First-principles data

GGA-PBEsol run on Co4Ir (No. 166) finished: C13 = 123.6 GPa, C33 = 450.7 GPa, C44 = 109.3 GPa, maximum local spin moment = 1.734 Bohr magnetons, Hill-averaged Poisson ratio = 0.276, polycrystalline longitudinal elastic wave velocity vl = 5.811 km s⁻¹
GGA-PBEsol run on Be5HgS3Se3 (No. 156) finished: C13 = 42.21 GPa, C33 = 179.6 GPa, C44 = 40.18 GPa, Hill-averaged Poisson ratio = 0.259, polycrystalline longitudinal elastic wave velocity vl = 5.458 km s⁻¹, polycrystalline shear wave velocity = 3.112 km s⁻¹
GGA-PBEsol run on Y2AsTe (No. 160) finished: C13 = 49.46 GPa, C33 = 139.8 GPa, C44 = 59.29 GPa, Drude plasma energy ħω_p averaged over directions = 2.985 eV, basal-plane Drude plasma energy ħω_p = 3.533 eV, bare c-axis plasma frequency ωp,c = 1.329 eV
GGA-PBEsol run on CdHgMg4S6 (P3m1) finished: C13 = 43.68 GPa, C33 = 82.17 GPa, C44 = 16.08 GPa, Hill-averaged Poisson ratio = 0.366, polycrystalline longitudinal elastic wave velocity vl = 4.767 km s⁻¹, polycrystalline shear wave velocity = 2.188 km s⁻¹
r²SCAN run on Sc2SbTe (No. 123) finished: C13 = 22.06 GPa, C33 = 166.9 GPa, C44 = 28.77 GPa, Hill-averaged Poisson ratio = 0.252, polycrystalline longitudinal elastic wave velocity vl = 4.747 km s⁻¹, polycrystalline shear wave velocity = 2.735 km s⁻¹
HISS run on Sn2YMg (No. 123) finished: C13 = 43.69 GPa, C33 = 121.5 GPa, C44 = 24.19 GPa, Hill-averaged Poisson ratio = 0.324, polycrystalline longitudinal elastic wave velocity vl = 3.965 km s⁻¹, polycrystalline shear wave velocity = 2.021 km s⁻¹
HSE12s run on BiHfTi2 (No. 123) finished: C13 = 77.39 GPa, C33 = 198.7 GPa, C44 = 86.26 GPa, Hill-averaged Poisson ratio = 0.276
GGA-PBEsol run on AuCs5Cl4 (No. 139) finished: C13 = 4.42 GPa, C33 = 31.94 GPa, C44 = 3.48 GPa, Hill-averaged Poisson ratio = 0.302, polycrystalline longitudinal elastic wave velocity vl = 2.338 km s⁻¹, polycrystalline shear wave velocity = 1.246 km s⁻¹
GGA-PBEsol run on ZrY2MgN4 (No. 121) finished: C13 = 107.6 GPa, C33 = 141.0 GPa, C44 = 55.68 GPa, Hill-averaged Poisson ratio = 0.361, polycrystalline longitudinal elastic wave velocity vl = 6.087 km s⁻¹, polycrystalline shear wave velocity = 2.842 km s⁻¹
rev-vdW-DF2 run on BiSnO2Br (No. 107) finished: C13 = 24.51 GPa, C33 = 31.42 GPa, C44 = 22.92 GPa, Hill-averaged Poisson ratio = 0.247
GGA-PBEsol run on WC-type MoN (P-6m2) finished: C13 = 240.8 GPa, C33 = 782.2 GPa, C44 = 133.6 GPa, Hill-averaged Poisson ratio = 0.289, polycrystalline longitudinal elastic wave velocity vl = 8.253 km s⁻¹, polycrystalline shear wave velocity = 4.498 km s⁻¹
GGA-PBEsol run on GaLaSe2 (No. 166) finished: C13 = 30.38 GPa, C33 = 57.97 GPa, C44 = 29.14 GPa, Hill-averaged Poisson ratio = 0.273, polycrystalline longitudinal elastic wave velocity vl = 3.573 km s⁻¹, polycrystalline shear wave velocity = 1.995 km s⁻¹
HSE06+D3(BJ) run on W2Mo2S7Se (P3m1) finished: C13 = 13.56 GPa, C33 = 85.74 GPa, C44 = 29.56 GPa, Hill-averaged Poisson ratio = 0.195
GGA-PBEsol run on VMoP2 (P-3m1) finished: C13 = 160.3 GPa, C33 = 458.5 GPa, C44 = 240.7 GPa, Drude plasma energy ħω_p averaged over directions = 4.152 eV, basal-plane Drude plasma energy ħω_p = 3.731 eV, bare c-axis plasma frequency ωp,c = 4.886 eV
r²SCAN run on YCaS2 (No. 123) finished: C13 = 22.66 GPa, C33 = 197.8 GPa, C44 = 39.82 GPa, Hill-averaged Poisson ratio = 0.229, polycrystalline longitudinal elastic wave velocity vl = 6.431 km s⁻¹, polycrystalline shear wave velocity = 3.811 km s⁻¹
rVV10 run on CaMgBiCl (R-3m) finished: C13 = 24.78 GPa, C33 = 64.03 GPa, C44 = 24.00 GPa, Hill-averaged Poisson ratio = 0.278
HISS run on TaIr (I41/amd) finished: C13 = 224.2 GPa, C33 = 449.6 GPa, C44 = 130.3 GPa, Hill-averaged Poisson ratio = 0.344, polycrystalline longitudinal elastic wave velocity vl = 4.860 km s⁻¹, polycrystalline shear wave velocity = 2.368 km s⁻¹
r²SCAN run on Ag2CaSe2 (No. 164) finished: C13 = 39.67 GPa, C33 = 88.21 GPa, C44 = 26.18 GPa, Hill-averaged Poisson ratio = 0.314, polycrystalline longitudinal elastic wave velocity vl = 3.890 km s⁻¹, polycrystalline shear wave velocity = 2.026 km s⁻¹
vdW-DF2 run on In2PdNi (P4/mmm) finished: C13 = 66.56 GPa, C33 = 87.36 GPa, C44 = 21.49 GPa, Hill-averaged Poisson ratio = 0.401, polycrystalline longitudinal elastic wave velocity vl = 3.283 km s⁻¹, polycrystalline shear wave velocity = 1.335 km s⁻¹
GGA-PBEsol run on WAs (No. 129) finished: C13 = 123.0 GPa, C33 = 281.9 GPa, C44 = 82.38 GPa, Hill-averaged Poisson ratio = 0.270, polycrystalline longitudinal elastic wave velocity vl = 5.035 km s⁻¹, polycrystalline shear wave velocity = 2.828 km s⁻¹
DFT-LDA run on Ca2SrP2 (No. 164) finished: C13 = 35.00 GPa, C33 = 50.76 GPa, C44 = 37.81 GPa, Hill-averaged Poisson ratio = 0.275, polycrystalline longitudinal elastic wave velocity vl = 5.313 km s⁻¹, polycrystalline shear wave velocity = 2.962 km s⁻¹
GGA-PBEsol run on Sr2SbI (No. 166) finished: C13 = 15.92 GPa, C33 = 32.22 GPa, C44 = 15.57 GPa, Hill-averaged Poisson ratio = 0.253, polycrystalline longitudinal elastic wave velocity vl = 3.086 km s⁻¹, polycrystalline shear wave velocity = 1.774 km s⁻¹
HSE run on Co2RuGeSi2 (No. 99) finished: C13 = 154.9 GPa, C33 = 346.1 GPa, C44 = 37.93 GPa, maximum local spin moment = 1.167 Bohr magnetons, Hill-averaged Poisson ratio = 0.376, polycrystalline longitudinal elastic wave velocity vl = 5.996 km s⁻¹
GGA-PBEsol run on RbBrCl2 (R-3m) finished: C13 = 5.27 GPa, C33 = 32.15 GPa, C44 = 5.86 GPa, Hill-averaged Poisson ratio = 0.301, polycrystalline longitudinal elastic wave velocity vl = 2.519 km s⁻¹, polycrystalline shear wave velocity = 1.343 km s⁻¹